At the r²SCAN level, a Ga DB (N_3 back-bonds) with added H, SiO$_2$ on polar GaN, near-interface (0.6 Å inside GaN from interface 1, SiO$_2$/GaN on the (0001) Ga face) (remark: one site in one model; a lower structure may be missing; a form with H as a separate proton is probably lower; not checked against measurements) shows an E$_b$ (>0 bound) vs. interstitial H at 4.8 Å in GaN, E$_F$ = E$_{VBM}$(GaN) of -1.33 eV.